* Al5InN6 (C2/m), (010) surface, 13.3 Å film: r²SCAN ionization potential 4.54 eV
* KSrCO₃F(112̄0) surface (#187), d_slab = 13.1 Å: GGA-PBEsol ionization potential 5.54 eV
* wurtzite carborundum(101̄0) surface, 8.0-Å-thick slab passivated with hydrogen: r²SCAN ionization potential 5.16 eV
* Al₂PSb(112̄0) surface (#160), d_slab = 4.1 Å: GGA-PBEsol ionization potential 5.58 eV
* Li₄PH(001) surface (#88), d_slab = 15.1 Å: GGA-PBEsol ionization potential 3.40 eV
* Pb₂SnSSe₂(112̄0) surface (#156), d_slab = 4.3 Å: LDA ionization potential 5.04 eV
* GaAl₄P₄As(112̄0) surface (#160), d_slab = 3.9 Å: HSE ionization potential 6.39 eV
* rutile-type zirconium oxide(100) surface (#136), d_slab = 9.8 Å: r²SCAN ionization potential 7.93 eV